DFT results

1. amorphous SiO2 with 4.1 Si-CH3 per nm², etch step (*O)2Si(CH3)2 + HF(g) + H2O(g) → (*O)2SiF(CH3) + CH4(g) + H2O(g) (HF replacing CH3, with H2O as the proton's relay), at the Si that starts bonded to O at 1.64, O at 1.65, C at 1.84 and C at 1.85 Å, whose 1.85 Å bond breaks, 1.45 nm² cell: rev-vdW-DF2//r²SCAN+rVV10 (remark: r2SCAN+rVV10 missed its lab check on barriers; may include the release of crowding strain; one patch of a glass that a learned potential made; one site of one small amorphous model) activation barrier (from the adsorbed state) 2.10 eV